Computed values

| Compound | Symmetry | Method | Remark | Energy of mixing from CdZnO2 and CdMgO2 in the Cm structure [meV/atom] |
|---|---|---|---|---|
| Cd2MgZnO4 | P1 | WC | doubtful: it includes the strain energy of another functional's geometry | -0.372 |